We ran DD-PBE0 on HSE06 geometries on aluminum replacing zirconium neighboring lanthanum replacing zirconium in m-zirconia (charge -1, spin 1/2, about C1 symmetry, nucleus: Zr with 7 O at 2.02 to 2.34 Å, 3.62 Å from the atom with the most spin) (remark: this charge is never the stable one; the isotropic part lacks core polarization) and found that its anisotropic component (A∥ − A_iso)/2 of the ⁹¹Zr hyperfine tensor is -0.96 MHz.